First-principles data

formula, symmetry, system, functional, remark, result
monoclinic HfO2, -, "In–In complex (InHf–InHf), charge -1, spin 1/2, about C1 symmetry, nucleus: Hf with 7 O at 2.04 to 2.27 Å, 4.78 Å from the atom with the most spin", r2SCAN on HSE06 geometries, this charge is never the stable one, spin density integrated over the atom's Voronoi cell 0.001 electrons
NbSi2, P6222, "substrate-free layer, 0.79 nm thick, parallel to the (10-10) plane, 11 atomic layers, both faces Si-terminated and cut 0.66 Å above the next Si layer", DFT (r2SCAN), -, density of states at the Fermi level 0.446 states/(eV atom)
bilayer of PtSSe (Se-Pt-S from the bottom) on H-MoTe2 midway between AbA BaC and AbA CbA stacking, -, "sites lettered from the bottom, anions in capitals, strained to a common lattice", rev-vdW-DF2, not checked against measurements, "out-of-plane potential difference (top minus bottom, in vacuum) -854.8 mV"
amorphous In-Ga-Zn-O (In:Ga:Zn = 2:1:1), -, metal atom (of those within 4 Å) whose 1s level changes most at interstitial H (charge +1), DFT (r2SCAN), "such values missed their lab check, which had only other elements; a learned potential made the glass; some sites include a lasting rearrangement of the glass", mean magnitude of the ¹¹⁵In quadrupolar coupling constant C_Q over 19 sites where that atom is In 245 MHz; lowest absolute value of C_Q(¹¹⁵In) across 19 sites occupied by indium 118 MHz; maximum magnitude of the ¹¹⁵In quadrupolar coupling constant C_Q over 19 In sites 366 MHz; 1σ scatter of absolute ¹¹⁵In C_Q values over 19 sites occupied by In 76 MHz; mean magnitude of the ¹¹⁵In quadrupolar coupling constant C_Q over the 11 sites coordinated by 5 O 248 MHz
amorphous Ga-Zn oxide (Ga:Zn = 1:2), -, "Ga atom (bonded to 4 O; 3.35 Å from the defect) at an O vacancy holding one H (charge -1; as H on metal; the missing O was bonded to 1 Ga and 3 Zn; nearest metals Ga at 1.7 Å, Zn at 1.9 Å, Zn at 2.1 Å, Zn at 2.3 Å and Ga at 3.5 Å)", LAK on r2SCAN geometries, "such values missed their lab check; a learned potential made the glass; metals trap two of the electrons, and in HSE06 such forms are almost never as stable as charge +1", NQCC C_Q for Ga-71 11.1 MHz
surface reaction HCHO_ads → CH2_ads + O_ads on Ir(111) with 7.8 × 10¹⁴ cm⁻² of preadsorbed CO, -, 1.03 nm² cell, rev-vdW-DF2, "this method missed its lab check on clean surfaces' barriers; the layer rearranges into a higher form than its reference, and a lower one may exist", "activation energy from the adsorbed reactant 1.11 eV; activation energy of the reverse reaction from the separately adsorbed products 1.01 eV; transition-state energy referenced to the vapour-phase reactant 0.41 eV; ΔEa,app (covered − clean), with gas-phase reference states 0.51 eV"
a-InGaZnO4 (cooling rate 270 K/ps), -, "Ga atom (bonded to 4 O; 3.23 Å from the defect) at interstitial H (charge -1; as a hydroxyl; nearest metals Zn at 2.3 Å, Zn at 2.4 Å, In at 3.0 Å, Ga at 3.0 Å and In at 3.0 Å)", DFT (r2SCAN), "not checked against measurements; a learned potential made the glass; metals trap two of the electrons, and in HSE06 such forms are almost never as stable as charge +1; without the cell's charged background, about 0.2 eV higher per unit of positive charge; with the core hole its sign may differ", initial-state ΔBE(Ga 1s) vs. the Ga mean in the defect-free film -0.21 eV; initial-state Ga 1s core-level binding energy shift relative to the same atom in the defect-free structure -0.14 eV
process CH3C(O)OOH + SiH3(OH) → CH3COOH + SiH2(OH)2 in the aqueous phase, -, "undissociated molecules at 1 mol/L in pure water, no explicit solvent", ωB97M-V/SMD//B3LYP-D4, checked against only a few measurements, reaction free energy at 25 °C -445.0 kJ mol⁻¹; change in electronic energy on reaction -453.6 kJ mol⁻¹